YLuCl2Br4 (space group C2), -0.75% (001) biaxial strain
functional: HSE06+D3
mean atomic volume: 34.5 Å^3/atom

Au4AgIn (space group Cmmm)
functional: PET-MAD-S 1.6 (machine-learned potential)
heat of formation: -0.09 eV per atom